PBEsol predicts that NbNi₄Ga (space group C2/m, #12) (under biaxial strain of +2% in the (010) plane) has a density of states within about 0.2 eV of the Fermi level of 0.745 states/eV per atom, an energy relative to the unstrained cell of 4.736 meV/atom and a mean in-plane stress, positive in tension of 2.738 GPa.
r2SCAN gives Ba2Rh2Zn (space group R-3m) (-2.4% biaxial strain in the (0001) plane) a density of states within about 0.2 eV of the Fermi level of 0.946 states/eV per atom and a mean in-plane stress, positive in tension of -2.036 GPa.
PBEsol predicts that LaZn2GaGe (space group Imm2) has a density of states within about 0.2 eV of the Fermi level of 0.283 states/eV per atom, a shear modulus (Hill average) of 41.13 GPa, a Young's modulus (Hill average) of 105.5 GPa, a Drude plasma energy (mean over directions) of 3.333 eV, a resistivity times mean free path, ρλ (mean over directions) of 27.58 10⁻¹⁶ Ω m² and a Poisson's ratio (Hill average) of 0.283.
r²SCAN+SOC predicts that Lu₂Mg (space group P6₃/mmc, #194) (lattice parameters set to Lu₂In values) has a density of states within about 0.2 eV of the Fermi level of 1.054 states/eV per atom.
PBEsol gives Y₃Au₂Ga (space group P4/mmm, #123) a density of states within about 0.2 eV of the Fermi level of 0.584 states/eV per atom.
r2SCAN gives CaAl (space group P6₃/mmc, #194) (remark: doubtful) a density of states within about 0.2 eV of the Fermi level of 0.477 states/eV per atom.
r2SCAN predicts that Sc2RuIn (space group P4/mmm) (at 1.5 GPa) has a density of states within about 0.2 eV of the Fermi level of 0.312 states/eV per atom and a mean Fermi velocity of 6.053 10⁵ m/s.
PBEsol predicts that Hf4N (space group Cmmm) (on the lattice of Ti4N) has a density of states within about 0.2 eV of the Fermi level of 0.562 states/eV per atom, a Drude plasma energy (mean over directions) of 3.939 eV and a resistivity times mean free path, ρλ (mean over directions) of 14.47 10⁻¹⁶ Ω m².